DFT results

Crystal & Symmetry & System & Functional & Remark & Substitution energy E$_{sub}$ [eV] \\
\hline
CsMg$_2$Cd$_2$As$_3$ & Pmmm, #47 & In$_{Cd}$ center, substitution level 1/8 & HSE06 & doubtful: it includes the strain energy of another functional's geometry & 0.82 \\
MgSc$_2$In & Cmcm, #63 & Zn$_{In}$ center, substitution level 1/12 & PET-MAD-S 1.6 (machine-learned potential) & - & 0.55 \\
Sc$_2$ZrN$_3$ & P$\bar{3}$m1, #164 & Mo$_{Zr}$ center, substitution level 1/4 & HSE06 & - & 3.23 \\
VMo$_2$TaS$_8$ & Pmm2, #25 & W$_{Mo}$ center (site 2 of 2), substitution level 1/4 & r²SCAN & doubtful: it includes the strain energy of another functional's geometry & 0.21 \\
Ti$_4$TaAl$_5$ & P4/mmm, #123 & In$_{Al}$ center (site 2 of 3), substitution level 1/20 & r²SCAN+SOC & doubtful: it includes the strain energy of another functional's geometry & 0.73 \\
Cs$_4$Au$_2$AsBi & Amm2, #38 & Sn$_{Bi}$ center, substitution level 1/4 & PBEsol & - & 0.75 \\
Ru$_4$GeSi$_3$ & P4/mmm, #123 & In$_{Ge}$ center, substitution level 1/4 & PBEsol & doubtful & 1.17 \\
Ta$_2$VRu$_5$ & Pbam, #55 & Ti$_{V}$ center, substitution level 1/4 & LDA & doubtful: it includes the strain energy of another functional's geometry & -0.68 \\
Ga$_7$AlSb$_8$ & Amm2, #38 & Si$_{Ga}$ center (site 3 of 4), substitution level 1/14 & PBEsol & doubtful & 0.92 \\
HfZrCTe & P$\bar{3}$m1, #164 & Ti$_{Hf}$ center, substitution level 1/8 & PBEsol & - & 0.34 \\
UCu$_2$As$_2$ & P$\bar{3}$m1, #164 & Au$_{Cu}$ center, substitution level 1/12 & PBEsol+D3(BJ) & doubtful: it includes the strain energy of another functional's geometry & 0.33 \\
chalcopyrite ZnGeP2 & I-42d & Ag substituting for Zn, 1 in 10 & MACE-MPA-0 (machine-learned potential) & - & 0.87 \\
Sr$_2$RhPtN & P4/mmm, #123 & C$_{N}$ center, substitution level 1/6 & MS-PBEl & doubtful: it includes the strain energy of another functional's geometry & 1.58 \\
Hg$_3$ZnSe$_2$Te$_2$ & Pm, #6 & S$_{Te}$ center (next to 4 Hg), substitution level 1/8 & LDA & doubtful: it includes the strain energy of another functional's geometry & -0.58 \\
CdAs2 & I4122 & Mg substituting for Cd, 1 in 8 & PBEsol & - & -0.77 \\
Fe2TlS2 & I4/mmm & Mn substituting for Fe, 1 in 10 & PBEsol & - & -0.06 \\